DFT results

(010)-oriented Na₂AuCoO₄ surface [Amm2], 7.2 Å thick film
functional: r²SCAN
remark: not the ground state
electron affinity χ: 3.65 eV

(110)-oriented RbUAuSe₃ surface [Cmcm], 7.9 Å thick film
functional: GGA-PBEsol
surface energy per unit area: 0.52 J/m2

MnAu₅Cu [P4/mmm], Mnᵢ[0] defect, 28-atom host supercell
functional: GGA-PBEsol
density of states N(E) averaged over approximately EF ± 0.4 eV: 0.370 states/eV per atom
spin polarization P close to the Fermi level: -26.61 %
M_tot per cell: 21.62 μB
maximum spin magnetic moment on a single atom: 4.208 μB

(110)-oriented ScPtGaAl surface [Cmc2₁], 11.5 Å thick film
functional: r2SCAN+SOC
workfunction: 3.40 eV

A15 Nb₃Al [Pm-3n], Re_Nb defect, 1 of 24 replaced
functional: GGA-PBEsol
substitutional energy: -0.29 eV

KNbO3 [Amm2], Ta substituting for Nb, 1 in 8
functional: HSE
calculated widest gap in the density of states around EF: 3.592 eV
calculated ε(lowest unoccupied) − ε(highest occupied): 3.592 eV

GaAlBAs₃ [Imm2]
functional: MACE-MPA-0 (machine-learned potential)
remark: without LO-TO splitting
top zone-centre optical mode: 418 1/cm

TaSn₂ [P3₂12], As_Sn defect, 1 of 18 replaced
functional: LDA
density of states N(E) averaged over approximately EF ± 0.4 eV: 0.425 states/eV per atom

Pt3Sn2SeS9 [Cm]
functional: MACE-MPA-0+D3(BJ) (machine-learned potential)
GH: 26.59 GPa
Hill-averaged Young's modulus: 68.35 GPa
Poisson's ratio (Hill): 0.285

SnGe [P63/mmc], (0001) surface, 14.1 Å film, hydrogen-capped
functional: GGA-PBEsol
density of states N(E) averaged over approximately EF ± 0.2 eV: 0.026 states/eV per atom

LaCoC₂ [Amm2], Ru_Co defect, 1 of 8 replaced
functional: HSE
density of states N(E) averaged over approximately EF ± 0.4 eV: 0.179 states/eV per atom

Tl₂ReCl₂Br₄ [C2/m]
functional: SevenNet-0 (machine-learned potential)
remark: not the ground state; doubtful: it relaxed to a cell whose proportions differ from the given one's by over 8%
cell volume per atom: 34.0 A^3/atom